Formula & Symmetry & Method & Directionally averaged hole effective mass (harmonic mean) [m_e] & Maximum zone-centre vibrational frequency of the computational cell [1/cm] & Excess enthalpy over a mechanical mixture of Imm2 Cd$_7$S$_4$Se$_3$ and Imm2 Cd$_7$S$_4$Te$_3$ [meV per atom] \\
\hline
Cd$_7$S$_4$TeSe$_2$ & Cm & r²SCAN & 0.384 & 285.6 & 1.595 \\